Calculated properties

We ran ωB97X-D3(BJ) on the TS of the ligand exchange GeH$_{4}$(g) + SiH$_{3}$N(CH$_{3}$)$_{2}$(g) → GeH$_{3}$N(CH$_{3}$)$_{2}$(g) + SiH$_{4}$(g) (reaction path with spin multiplicity 1) and found that its magnitude of the imaginary frequency is 339 cm-1, its Ge-Si distance (additional bond between the two reactants) is 2.92 Å, its Ge-Si Mayer bond order (additional bond between the two reactants) is 0.15 and its total Hirshfeld charge on the first reactant's atoms is -0.07 e.
We ran ωB97X-D3(BJ) on the gas-phase transition state leading from HF + Si(NH$_{2}$)$_{4}$ to NH$_{3}$ + SiF(NH$_{2}$)$_{3}$ (singlet path; second reactant: a molecular model of an amino group; surface modeled: silicon nitride) and found that its magnitude of the imaginary frequency is 333 cm-1 and its total Hirshfeld charge on the first reactant's atoms is -0.25 e.
When the transition state of the gas-phase ligand exchange Ru(CH3)Cp(CO)2 + AlH3 → RuH(CH3)(CO)2 + AlH2Cp (step 2 of 2 on the singlet surface) is calculated with ωB97X-D3(BJ), the magnitude of the imaginary frequency is 178 cm-1, the Ru-Al distance (additional bond between the two reactants) is 2.48 Å, the Ru-Al Mayer bond order (additional bond between the two reactants) is 0.55, the Ru-H distance (additional bond between the two reactants) is 1.70 Å, the Ru-H Mayer bond order (additional bond between the two reactants) is 0.49 and the total Hirshfeld charge on the first reactant's atoms is 0.00 e.
When the transition state for formation of WO(SiH$_{3}$)F$_{3}$ and SiH$_{3}$F from WOF$_{4}$ and Si$_{2}$H$_{6}$ by homogeneous vapor-phase silylation (reaction path with spin multiplicity 1) is calculated with ωB97X-D3(BJ), the magnitude of the imaginary frequency is 63 cm-1 and the total Hirshfeld charge on the first reactant's atoms is -0.43 e.